DFT results

Q: What does DD-PBE0 on HSE06 geometries give for an In-site vacancy adjacent to Hf incorporated on the In sublattice in cubic In2O3 (charge -1, spin 1/2, on the In site with 6 O at a mean 2.18 Å and the In site with 6 O at a mean 2.19 Å, about C1 symmetry, nucleus: In with 6 O at 2.06 to 2.30 Å, 2.3 Å from the atom with the most spin) (remark: this charge is never the stable one; the isotropic part lacks core polarization)?
A: The ¹¹⁵In isotropic hyperfine constant is -141 MHz and the anisotropic ¹¹⁵In hyperfine interaction constant b (A∥ = a + 2b) is -1.92 MHz.